Calculated properties

compound  symmetry  method  magnetic moment per atom [μB/atom]
Zr<sub>5</sub>Ta<sub>2</sub>Nb<sub>5</sub>O<sub>5</sub>N<sub>15</sub>  #8  r²SCAN  0.00
rock-salt lutetium monosulfide  #225  r²SCAN  0.00